nitrogen substituting for oxygen near the interface of amorphous HfO2 on amorphous In3GaZn2O8, z = 6.4 Å into a-In3GaZn2O8 (z = 0 at interface 1), bonding neighbors: 1 Ga, 2 In, 1 Zn | TASK (remark: one site in one model; the glass itself may hold the carrier; includes a wider rearrangement of the stack; not converged with the cell's size; its depth differs with its charge; the same calculation in HSE06 missed its lab check) | trap energy ET − EV for the +5/+4 transition, with respect to the a-In3GaZn2O8 valence band: 0.29 eV | trap energy ET − EV for the +4/+2 transition, with respect to the a-In3GaZn2O8 valence band: 0.32 eV
interstitial O near the interface of amorphous Al2O3 on amorphous In3GaZn2O8, 2.4 Å into the amorphous In3GaZn2O8 from interface 1, bonded to 2 Ga + 1 O at charge +2, bonded to 2 Ga + 1 Zn at charge -2 | TASK (remark: one site in one model; the glass itself may hold the carrier; the defect moves or rebonds away from this site; the same calculation in HSE06 missed its lab check) | trap energy ET − EV for the +1/0 transition, with respect to the a-In3GaZn2O8 valence band: 0.17 eV